Formula, Symmetry, System, Theory, Remark, Result
PtCu4Al2, "R3m, No. 160", under uniaxial strain of +1.6% in the [0001] direction, PBE, -, "D(E) averaged from about 0.2 eV below to about 0.2 eV above E_F 0.336 states/eV per atom; strain energy 1.960 meV per atom; uniaxial stress (+ tensile, − compressive) 2.762 GPa"
CuNiAl, Pmmm, -, PBEsol, -, D(E) averaged from about 0.2 eV below to about 0.2 eV above E_F 0.425 states/eV per atom; mean Fermi velocity ⟨v_F⟩ 6.310 10⁵ m/s; shear modulus (VRH average) 53.47 GPa; isotropic Young's modulus in the Voigt–Reuss–Hill (VRH) scheme 140.9 GPa; Poisson's ratio (Voigt–Reuss–Hill average) 0.318; longitudinal wave speed c_L in a polycrystal 5.811 km/s
RuCu, "Pm-3m, No. 221", P = 12 GPa, r2SCAN, -, D(E) averaged from about 0.2 eV below to about 0.2 eV above E_F 1.151 states/eV per atom; mean Fermi velocity ⟨v_F⟩ 4.082 10⁵ m/s
Ni2GeSi, P21, "+1% biaxial strain in the (001) plane, other dimensions held", PBEsol, -, D(E) averaged from about 0.2 eV below to about 0.2 eV above E_F 0.368 states/eV per atom; strain energy 2.628 meV per atom; average in-plane stress (σ_xx + σ_yy)/2 (tensile > 0) 3.523 GPa
Ta3Nb3Pb2, "R32, No. 155", -, r2SCAN+rVV10, -, D(E) averaged from about 0.2 eV below to about 0.2 eV above E_F 1.035 states/eV per atom
NaSmS2, "P4/mmm, No. 123", "-2.4% biaxial strain parallel to (001), zero out-of-plane strain", PBE, -, D(E) averaged from about 0.2 eV below to about 0.2 eV above E_F 1.615 states/eV per atom; mean Fermi velocity ⟨v_F⟩ 0.818 10⁵ m/s; electron spin polarization in an energy window around E_F 99.46 %; maximum local spin moment 5.152 μ_B; strain energy 12.68 meV per atom; average in-plane stress (σ_xx + σ_yy)/2 (tensile > 0) -3.667 GPa
WZrSi2, "Pmc21, No. 26", -, PBE, -, D(E) averaged from about 0.2 eV below to about 0.2 eV above E_F 0.682 states/eV per atom
AuCuIn8, "C222, No. 21", -4.5% equibiaxial strain in (001), PBEsol, doubtful, D(E) averaged from about 0.2 eV below to about 0.2 eV above E_F 0.424 states/eV per atom; strain energy 27.75 meV per atom
NbW, "Cmmm, No. 65", P = 6 GPa, PBE, -, D(E) averaged from about 0.2 eV below to about 0.2 eV above E_F 0.637 states/eV per atom
SrCo2ZrO6, "P4/mmm, No. 123", P = 6 GPa, optB88-vdW, doubtful, D(E) averaged from about 0.2 eV below to about 0.2 eV above E_F 0.425 states/eV per atom
GeSi3C3Sn, "Pmm2, No. 25", under uniaxial strain of +3% in the [100] direction, GFN1-xTB (tight binding), -, "D(E) averaged from about 0.2 eV below to about 0.2 eV above E_F 0.175 states/eV per atom; strain energy 7.549 meV per atom; uniaxial stress (+ tensile, − compressive) 6.309 GPa"
Fe3CoB2, "Fmm2, No. 42", +1.6% equibiaxial strain in (010), PBEsol, -, D(E) averaged from about 0.2 eV below to about 0.2 eV above E_F 0.711 states/eV per atom; electron spin polarization in an energy window around E_F -0.74 %; maximum local spin moment 1.729 μ_B
NiAs-type NiBi, "P63/mmc, No. 194", -, revPBE, -, D(E) averaged from about 0.2 eV below to about 0.2 eV above E_F 0.691 states/eV per atom; mean Fermi velocity ⟨v_F⟩ 5.752 10⁵ m/s
Ni2SSe, "P-6m2, No. 187", -, PBE+SOC, -, D(E) averaged from about 0.2 eV below to about 0.2 eV above E_F 0.625 states/eV per atom; mean Fermi velocity ⟨v_F⟩ 3.758 10⁵ m/s
MoW, "Cmm2, No. 35", -, PBEsol, -, D(E) averaged from about 0.2 eV below to about 0.2 eV above E_F 0.548 states/eV per atom
Heusler FeCo2Ge, Fm-3m, -, PBE, doubtful, D(E) averaged from about 0.2 eV below to about 0.2 eV above E_F 0.725 states/eV per atom; electron spin polarization in an energy window around E_F -47.18 %